Simulation summary

r2SCAN gives melt-quenched amorphous aluminum lanthanum oxynitride (La/(Al+La) = 0.34, N/(N+O) = 0.47) (remark: a learned potential made the glass) a low-frequency dielectric constant of 16.6. r2SCAN predicts that amorphous La77Zr23 oxynitride with 5% N (remark: a learned potential made the glass) has a low-frequency dielectric constant of 26.0. r2SCAN gives melt-quenched amorphous Zn0.62Al0.38O1.19 (remark: a learned potential made the glass) a low-frequency dielectric constant of 9.95. r2SCAN predicts that amorphous Hf58La42 oxide (remark: a learned potential made the glass) has a low-frequency dielectric constant of 22.7. r2SCAN gives melt-quenched amorphous In0.46Zn0.35Sn0.19O1.42 (remark: a learned potential made the glass) a low-frequency dielectric constant of 14.7. r2SCAN gives melt-quenched amorphous silicon yttrium magnesium aluminum oxynitride (Y/(Si+Y+Mg+Al) = 0.19, Mg/(Si+Y+Mg+Al) = 0.18, Al/(Si+Y+Mg+Al) = 0.12, N/(N+O) = 0.18) (remark: a learned potential made the glass) a low-frequency dielectric constant of 9.14. r2SCAN gives melt-quenched amorphous Hf0.69Al0.31O1.845 (remark: a learned potential made the glass) a low-frequency dielectric constant of 15.8. r2SCAN predicts that melt-quenched amorphous Zr0.72La0.28O1.86 (remark: a learned potential made the glass) has a low-frequency dielectric constant of 25.1. r2SCAN predicts that amorphous Hf54Si35La11 oxynitride with 50% N (remark: a learned potential made the glass) has a low-frequency dielectric constant of 18.2. r2SCAN gives amorphous Hf95Ge5 oxide (remark: a learned potential made the glass) a low-frequency dielectric constant of 18.2. r2SCAN predicts that melt-quenched amorphous silicon calcium magnesium boron oxynitride (Ca/(Si+Ca+Mg+B) = 0.2, Mg/(Si+Ca+Mg+B) = 0.16, B/(Si+Ca+Mg+B) = 0.1, N/(N+O) = 0.28) (remark: a learned potential made the glass) has a low-frequency dielectric constant of 8.80. r2SCAN predicts that melt-quenched amorphous hafnium lanthanum silicon aluminum oxynitride (La/(Hf+La+Si+Al) = 0.2, Si/(Hf+La+Si+Al) = 0.11, Al/(Hf+La+Si+Al) = 0.1, N/(N+O) = 0.45) (remark: a learned potential made the glass) has a low-frequency dielectric constant of 20.7. r2SCAN predicts that melt-quenched amorphous Y0.55Hf0.45O1.725 (remark: a learned potential made the glass) has a low-frequency dielectric constant of 18.7. r2SCAN predicts that amorphous Ge33S40Se27 (remark: a learned potential made the glass) has a low-frequency dielectric constant of 6.91. r2SCAN gives melt-quenched amorphous In0.68Si0.26Al0.06O1.63 (remark: a learned potential made the glass) a low-frequency dielectric constant of 12.9. r2SCAN predicts that melt-quenched amorphous Zn0.57Ga0.27In0.16O1.21 (remark: a learned potential made the glass) has a low-frequency dielectric constant of 13.2. r2SCAN gives melt-quenched amorphous Al0.57Si0.36Mg0.07O1.645 (remark: a learned potential made the glass) a low-frequency dielectric constant of 6.72. r2SCAN gives melt-quenched amorphous Ta0.64Lu0.36O2.14 (remark: a learned potential made the glass) a low-frequency dielectric constant of 15.2. r2SCAN gives melt-quenched amorphous Ge0.39As0.23Te0.07Se0.31 (remark: a learned potential made the glass) a low-frequency dielectric constant of 18.9. r2SCAN predicts that melt-quenched amorphous Ta0.72Al0.2Ti0.08O2.26 (remark: a learned potential made the glass) has a low-frequency dielectric constant of 15.2. r2SCAN predicts that melt-quenched amorphous Si0.53B0.27Ti0.2O1.865 (remark: a learned potential made the glass) has a low-frequency dielectric constant of 5.14. r2SCAN gives melt-quenched amorphous In0.59Sn0.18Zn0.18Ga0.05O1.5 (remark: a learned potential made the glass) a low-frequency dielectric constant of 16.0. r2SCAN predicts that melt-quenched amorphous Zr0.5Nb0.35Ti0.15O2.175 (remark: a learned potential made the glass) has a low-frequency dielectric constant of 24.3. r2SCAN gives melt-quenched amorphous Ti0.65Nb0.35O2.175 (remark: a learned potential made the glass) a low-frequency dielectric constant of 29.7.